Simulation summary

r2SCAN+rVV10 run on H-terminated Si(111) (one H per surface Si atom), etch step (*Si)3SiH + I(g) → (*Si)3Si• + HI(g) (I• taking H), simulation box with 1.15 nm² in-plane area (remark: the saddle may be that of another motion) finished: zero-point energy correction to the barrier relative to the adsorbed reactant = -0.01 eV
r2SCAN + a Boltzmann size-effect model run on dizirconium silicide in #140, J ⟂ [100] within the (001) surface plane, single crystal, Fuchs-Sondheimer-type diffuse surfaces with p = 0 (remark: not checked against measurements; its bulk resistivity comes from a calculation that missed its lab check) finished: ρ_film (5 nm, 295 K) = 58.7 μΩ·cm, ρ_film (10 nm, 295 K) = 45.9 μΩ·cm, ρ_film (20 nm, 295 K) = 38.6 μΩ·cm
RPA@PBEsol//r2SCAN+rVV10 run on H2O(ads) on freestanding ML-WS2, molecular adsorption, coverage 0.72 nm⁻² (remark: not checked against measurements) finished: binding energy to the surface (negative if bound) = -0.07 eV
hybrid DFT (HSE06) run on 2H-molybdenum diselenide, silicon dopant on a selenium site (Si_Se) (remark: a further charge may be stable) finished: highest stable charge state = 0.00 e
PBE0-D3(BJ)//ωB97X-D3(BJ) run on gas-phase dissociative ionization e⁻ + Rh(OMe) → Rh⁺ + OCH3 + 2 e⁻ (remark: not checked against measurements; an atom's spin-orbit lowering may be too small) finished: thermochemical onset at 0 K = 9.90 eV
a collision-limit estimate on ωB97M(2)//PBE0-D3(BJ) run on gas-phase reaction Pt(tfac)2 → Pt(tfac) + tfac, tfac: trifluoroacetylacetonato (remark: not checked against measurements) finished: log10(k∞,max/s⁻¹) at 200 °C = -31.0, log10(k∞,max/s⁻¹) at 300 °C = -21.7, log10(k∞,max/s⁻¹) at 400 °C = -15.1
LC-ωPBE-D3(BJ)/SMD//B3LYP-D4 with no outer waters run on aqueous conversion of [Ge(C4H4O6)(OH)2(H2O)] (trigonal bipyramidal, singlet, ligand bound by 1 alcohol O and 1 carboxyl O, protonated at alcohol O and carboxyl O) to [Ge(C4H5O6)(OH)3] (tetrahedral, singlet, ligand bound by 1 alcohol O, protonated at alcohol O and carboxyl O ×2), balanced by liquid water; ligand, in any protonation state: L-tartrate (remark: not checked against measurements) finished: ΔG⦵ at 25 °C = 12.7 kJ/mol
hybrid DFT (HSE06) run on missing Si atom near the interface of SiO2 on the polar faces of 4H-SiC, 5.8 Å into the 4H-SiC from interface 1, the Si face, (0001), of 4H-SiC against SiO2, at a site bonded to 4 C, Fermi level at the VBM of 4H-SiC, against Si (remark: one site in one model; not checked against measurements) finished: formation energy (q = -1) = 9.15 eV, formation energy (q = -2) = 11.48 eV, formation energy (q = -3) = 14.61 eV
r2SCAN-D4/SMD//B3LYP-D4 run on oxidative attack of H2O2 in water on the Si–Si bond of SiH2-Si at a (100)-type edge of the hydrogen-terminated Si10 cage model of silicon, 3 more waters included explicitly, 1 mol dm⁻³ etchant, oxidation proceeds stepwise (remark: this method missed its lab check; a lower path may exist) finished: ΔG‡ at 25 °C (maximum rise in G from the reactants or any prior minimum) = 102.0 kJ/mol, log10(k_Eyring/s⁻¹) per bond at 25 °C with 1 mol/L etchant = -5.1
harmonic transition-state theory on rev-vdW-DF2 run on reaction chain-C6* → 2 CCC* on Ru/Si-terminated CsCl-type RuSi(110), chain-C6: a chain of bare carbon atoms (remark: this method missed its lab check on barriers) finished: lg(k_fwd/s⁻¹) at 200 °C = -4.9, lg(k_fwd/s⁻¹) at 300 °C = -1.9, lg(k_fwd/s⁻¹) at 400 °C = 0.3, log10 of the backward rate constant in site⁻¹ s⁻¹ at 300 °C and unit coverages = 4.9
RPBE run on Cl substituting for Ti at the (011) twin boundary in C54 TiSi2, one solute atom per 1.13 nm², with a the shortest axis and c the longest (remark: not checked against measurements; the solute relaxes over 1 Å off that site) finished: solute segregation energy to the energetically preferred site from a substitutional site in bulk TiSi2 (negative if bound) = -1.18 eV
LAK + Boltzmann transport with a constant mean free path run on tantalum rhenium silicide (TaReSi) in #46, DFT-r2SCAN optimised structure, c_0 < a_0 < b_0 (remark: the same calculation in r2SCAN missed its lab check) finished: ordinary R_H (B ∥ a, B → 0, 295 K) = 6.54 ×10⁻¹⁰ m³/C, weak-field ordinary Hall coefficient at 295 K with the magnetic field along the b axis = -12.7 ×10⁻¹⁰ m³/C, R_H (ordinary, B → 0, B ∥ c, T = 295 K, negative if electron-like) = 2.62 ×10⁻¹⁰ m³/C, low-field ordinary Hall constant at 295 K, averaged over field directions (positive if hole-like) = -1.18 ×10⁻¹⁰ m³/C
ωB97X-D3(BJ) run on gaseous Ru(CO)3(thf)⁺, doublet, cation of: tricarbonyl(tetrahydrofuran)ruthenium finished: distance from the Ru centre to the nearest ligand C atom = 1.898 angstrom, longest center-to-ligand Ru–C distance = 1.996 angstrom, Ru(center)–O(ligand) distance = 2.122 angstrom, smallest C–Ru–C valence angle = 89 °, θ_max(C–Ru–C) = 178 °, C-Ru-O bond angle (min.) = 91 °
ωB97M-V//ωB97X-D3(BJ) run on the gas-phase ligand exchange SiH2Cl2 + AlCl3 → SiHCl3 + AlHCl2 (remark: not checked against measurements) finished: enthalpic barrier at 298 K from infinitely separated reactants along the singlet reaction path = 63.7 kJ/mol
RPBE on r2SCAN geometries run on copper in #225, Cl_Cu at the (111) intrinsic stacking fault (remark: not checked against measurements) finished: segregation energy at the site closest to the fault plane (negative = bound) = -0.103 eV
B2GP-PLYP-D3(BJ)//ωB97X-D3(BJ) run on electron-induced loss of a singly charged hydrogen cation from gas-phase PbH4 leaving neutral PbH3 and 2 free electrons (remark: not checked against measurements) finished: thermochemical onset at 0 K = 16.33 eV
DFT (r2SCAN) run on amorphous In2O3, O atom (bonded to 4 In at 2.14 to 2.30 Å), melt-quench model no. 1, without defects (remark: such values missed their lab check; a learned potential made the glass) finished: ¹⁷O NMR quadrupolar coupling parameter C_Q = 1.02 MHz, quadrupolar asymmetry parameter η_Q = 0.46
CCSD(T)//ωB97X-D3(BJ) run on the gas-phase dissociative ionization e⁻ + SiH2Cl → SiHCl⁺ + H + 2 e⁻ (remark: not checked against measurements) finished: thermochemical onset at 0 K = 11.66 eV
ωB97M(2)//PBE0-D3(BJ) run on gas-phase reaction NbF4(NH2) → NbF4 + NH2 (remark: not checked against measurements) finished: BDE_298 = 350.3 kJ/mol
transition-state theory on rev-vdW-DF2//r2SCAN+rVV10 run on amorphous InGaZnO4 with 6.9 OH/nm², reaction O-SnMe(NMe2)2* + H2O → O-SnMe(NMe2)(OH)* + HNMe2 (co-reactant's ligand exchange; following O-H* + SnMe(NMe2)3 → O-SnMe(NMe2)2* + HNMe2; the grafted Sn is bonded to two O of the surface), slab model with a 1.16 nm² lateral cell (remark: r2SCAN+rVV10 missed its lab check on barriers; a higher saddle may lie on the way; one patch of a glass that a learned potential made) finished: log10 of the rate constant in s⁻¹ from the adsorbed state at 400 °C = 8.4
r2SCAN+rVV10//rev-vdW-DF2 run on OH adsorbed on Si/Ti-terminated Ti5Si3(0001), slab area 1.44 × 10⁻¹⁴ cm² per cell (remark: not checked against measurements; the surface itself rearranges; run without spin, with rev-vdW-DF2's change with spin added; the program warned about an electronic state) finished: average formation energy per adsorbate at a coverage of 10.4 nm⁻², relative to gas-phase H2O and H2 = -1.30 eV, average formation energy per adsorbate at a coverage of 14.6 nm⁻², relative to gas-phase H2O and H2 = -1.12 eV
harmonic transition-state theory on RPBE//rev-vdW-DF2 run on reaction Ti(CH3CH(CH3)O)* → Ti(CH3C(CH3)O)* + H* on Al-terminated Al3Ti(110) (remark: the barrier may be too low, as DFT didn't follow the whole path) finished: lg(k_fwd/s⁻¹) at 200 °C = 0.4, lg(k_fwd/s⁻¹) at 300 °C = 2.4, lg(k_fwd/s⁻¹) at 400 °C = 3.9, log10 of the backward rate constant in site⁻¹ s⁻¹ at 300 °C and unit coverages = 12.6
DFT (r2SCAN) run on cadmium telluride in #216, under uniaxial tension along [100], all other stress components relaxed finished: lateral strain normal to both the tensile axis and [010] at 15% elongation = -5.3 %, lateral strain normal to both the tensile axis and [010] at 17.5% elongation = -6.0 %, lateral strain normal to both the tensile axis and [010] at 20% elongation = -6.6 %, lateral strain normal to both the tensile axis and [010] at 22.5% elongation = -7.2 %, lateral strain normal to both the tensile axis and [010] at 25% elongation = -7.7 %, lateral strain normal to both the tensile axis and [010] at 27.5% elongation = -8.2 %
transition-state theory on ωB97M-V//r2SCAN+rVV10 run on clean amorphous Al2O3, tetrakis(ethylmethylamido)hafnium adsorbed, cell footprint 1.11 nm², gas pressure set to 10 Pa (remark: not checked against measurements; crowded by its periodic images; includes a rearrangement of the surface; one patch of a glass that a learned potential made) finished: common logarithm of the fraction of sites occupied by the intact molecule at equilibrium at 250 °C, disregarding reactions = 0.0